| Crystal | System | Functional | Remark | Migration barrier for the domain-wall step through the defect, easier direction [eV] | Energy barrier for the DW to step through the point defect, hard direction of motion [eV] | Overall DW propagation barrier across the defect site (easier direction) [eV] | Overall energy barrier for the domain wall to pass the defect, harder direction [eV] | Domain-wall motion barrier without the defect, for the same wall area [eV] |
|---|---|---|---|---|---|---|---|---|
| substitutional Zr_Hf defect at the (110) 180° domain wall of Pca2_1 Hf₀.₅Zr₀.₅O₂ | with the tetragonal pattern reversed and the polar layers in register, cations ordered in planes that alternate along c, charge 0, defect at (0.5, 0.5, 0) of the non-polar parent's cell, one defect per 74 Å² of wall, wall moving with oxygen crossing the cation plane | r2SCAN on r2SCAN+rVV10 geometries | not checked against measurements; depends on the cell's width | 0.248 | 0.280 | 0.287 | 0.288 | 0.262 |